Simulation summary

The (110) surface of K3DyAs2S8 (C2/c) (ending in K over As) was studied in r2SCAN+rVV10, where its surface energy σ equals 0.42 J/m^2.

Within r2SCAN+rVV10, the (1 0 0) face of TlF (Pbcm) (terminated by Tl over F) is found to have a surface energy σ of 0.18 J/m^2.

Within r2SCAN meta-GGA, the (1 0 1) face of Co4Ni (I4/m) (terminated by half a plane of Ni over Co) is found to have a surface energy σ of 2.74 J/m^2.

Within r2SCAN meta-GGA, the (1 0 2) face of SrAu3Ga4 (P4/mmm) (terminated by Ga over AuGa) is found to have a surface energy σ of 0.82 J/m^2.

Within r2SCAN meta-GGA, the (1 1 0) face of lacunar spinel GaTi4S8 (terminated by S (out of TiS) over half a plane of S, Ti (out of TiS), GaTi2S4, TiS, 2 S, TiS and GaTi2S4) is found to have a surface energy σ of 0.59 J/m^2.

Within r2SCAN+rVV10, the (0 0 1) face of CuVO4 (Imma) (terminated by 2 O over V) is found to have a surface energy σ of 0.33 J/m^2.

Within r2SCAN meta-GGA, the (10-11) face of YMn6Ge6 (P6/mmm) (terminated by half a plane of Y over Ge) is found to have a surface energy σ of 1.54 J/m^2.

The (0 1 0) face of Cu3VTe2Se2 (Cmm2) (terminated by half a plane of Cu over Se) was studied in r2SCAN meta-GGA, where its surface energy σ equals 0.62 J/m^2.

Within r2SCAN meta-GGA, the (1 1 0) face of KNdW2O8 (C2/m) (terminated by O over O and KNdO2) is found to have a surface energy σ of 0.50 J/m^2.

Within r2SCAN meta-GGA, the (011) surface of Mo2NiB2 (Immm) (ending in half a plane of Ni over MoB) is found to have a surface energy σ of 3.46 J/m^2.

The (1 1 2) face of LaCuTeSe (P21/c) (terminated by La2CuTeSe over Se) was studied in r2SCAN+rVV10, where its surface energy σ equals 0.76 J/m^2.

The (103) surface of Ba3In2O6 (I4/mmm) (ending in Ba over 2 O) was studied in r2SCAN meta-GGA, where its surface energy σ equals 0.98 J/m^2.

Within r2SCAN meta-GGA, the (0 0 1) face of CaSeO3 (P21/c) (terminated by O over Ca) is found to have a surface energy σ of 0.59 J/m^2.

The (10-11) face of Sr3GeN3 (R-3) (terminated by Sr over N) was studied in r2SCAN meta-GGA, where its surface energy σ equals 0.98 J/m^2.

The (1 1 1) face of Fe2AlB2 MAB phase (terminated by B over Fe) was studied in r2SCAN meta-GGA, where its surface energy σ equals 2.32 J/m^2.

The (001) surface of SrAgSeF (P4/nmm) (ending in half a plane of Ag over Se) was studied in r2SCAN meta-GGA, where its surface energy σ equals 0.84 J/m^2.